Computed values

1. O interstitial near the amorphous SiO₂/amorphous InGaZnO₄ interface, 5.7 Å into the amorphous InGaZnO4 from interface 1, bonded to 1 In + 1 O + 1 Zn at charge +2, bonded to 2 Ga + 1 In + 1 Zn at charge -2, Fermi level at the VBM of amorphous InGaZnO4, against O2 molecules: HISS (remark: one site in one model; includes a wider rearrangement of the stack; the defect moves or rebonds away from this site; not converged with the cell's size; its depth differs with its charge; not checked against measurements) formation energy (q = -2) 6.16 eV
2. H adatom on Cl-precovered, Si-terminated NbSi₂(10-12) (5.2 Cl/nm²), 1.53 nm² cell: optB88-vdW//rev-vdW-DF2 (remark: the same calculation in rev-vdW-DF2 missed its lab check on clean surfaces) reaction energy of formation from gaseous H₂ -0.20 eV, E_ads − E_ads(clean surface), positive if weaker 0.23 eV
3. O interstitial near the amorphous Al₂O₃/amorphous InGa₃Zn₂O₈ interface, 5.8 Å into the amorphous InGa3Zn2O8 from interface 1, bonded to 1 O at charge +2, bonded to 1 Ga + 2 In + 1 Zn at charge -2, Fermi level at the VBM of amorphous InGa3Zn2O8, against O2 molecules: HSE (remark: one site in one model; the defect moves or rebonds away from this site; not checked against measurements) formation energy (q = 0) 0.91 eV
4. adsorbed SiHI₂ on the mixed Ru/Si-terminated (110) surface of CsCl-type RuSi with a precoverage of 5.1 I atoms per nm², 0.97 nm² cell: RPBE//rev-vdW-DF2 (remark: the same calculation in rev-vdW-DF2 missed its lab check on clean surfaces) formation energy referenced to gas-phase HI, SiH₄ and H₂ -0.22 eV, E_ads − E_ads(clean surface), positive if weaker 1.93 eV
5. atomic Rh adsorbed on Al/Rh-terminated RhAl(110) precovered with 11.9 Al per nm², 1.01 nm² cell: r2SCAN+rVV10//rev-vdW-DF2 (remark: the same calculation in rev-vdW-DF2 missed its lab check on clean surfaces) formation energy with respect to Rh(s) -2.40 eV, E_ads − E_ads(clean surface), positive if weaker -3.47 eV
6. SiH₃SiH₂ on iridium(111) with a Me-amd precoverage of 2.5 per nm², 1.61 nm² cell, Me-amd: N,N'-dimethylacetamidinate: r2SCAN+rVV10//rev-vdW-DF2 (remark: the same calculation in rev-vdW-DF2 missed its lab check on clean surfaces; a bond is so stretched that an adsorbate may be little more than its pieces) formation energy (reference species: SiH₄(g), H₂(g)) -2.26 eV
7. Co(CH₃N(CH₂)CH₂CH₂N(CH₃)CH₃)Cl₂* on Co/Si-terminated CoSi₂(110): r2SCAN+rVV10//rev-vdW-DF2 (remark: the same calculation in rev-vdW-DF2 missed its lab check; some starts fell apart, so it may be short-lived) reaction energy of formation from solid cobalt and the gases CH₄, NH₃, HCl and H₂ 2.88 eV
8. CH on C-precovered Rh(211) (5.6 C/nm²), 1.07 nm² cell: r2SCAN+rVV10//rev-vdW-DF2 (remark: the same calculation in rev-vdW-DF2 missed its lab check on clean surfaces; the layer rearranges into a lower form than its reference; the slab's lower magnetic state isn't used) formation energy (reference species: CH₄(g), H₂(g)) 0.75 eV, E_ads − E_ads(clean surface), positive if weaker 0.25 eV
9. Cu(cyclo[CCH2CH2CHCHCH2CH2CH])(hfac) adsorbed on Al/Cu-terminated θ-CuAl2(101), hfac: hexafluoroacetylacetonate: r2SCAN+rVV10//rev-vdW-DF2 (remark: the same calculation in rev-vdW-DF2 missed its lab check) reaction energy of formation from solid copper and the gases CH₄, H₂O, HF and H₂ 17.35 eV
10. F_O defect in a-Ga-Zn-O (Ga/Zn = 5/1), at an O site originally bonded to Ga at 1.85 Å, Ga at 1.86 Å, Ga at 1.96 Å, Fermi level at the conduction band minimum, against ½F2 and ½O2: r²SCAN (remark: a learned potential made the glass; not checked against measurements; one site in one model; may include the glass's own relaxation; includes a lasting rearrangement of the glass) defect formation energy, q = +1 -0.48 eV
11. near-interfacial nitrogen vacancy in the HfO₂/GaN(0001) system, 0.9 Å into the GaN from interface 2, the N face, (000-1), of GaN against HfO2, at a site bonded to 3 Ga + 1 Hf, Fermi level at the VBM of GaN, against N2 molecules: HSE (remark: one site in one model; not checked against measurements) formation energy (q = +1) 0.69 eV, formation energy (q = 0) 3.56 eV, formation energy (q = -1) 6.21 eV, formation energy (q = -2) 9.97 eV, formation energy (q = -3) 13.35 eV
12. NH₂ on ruthenium(0001) with a Me-amd precoverage of 1.9 per nm², 1.59 nm² cell, Me-amd: N,N'-dimethylacetamidinate: RPBE//rev-vdW-DF2 (remark: the same calculation in rev-vdW-DF2 missed its lab check on clean surfaces) formation energy (reference species: NH₃(g), H₂(g)) -0.06 eV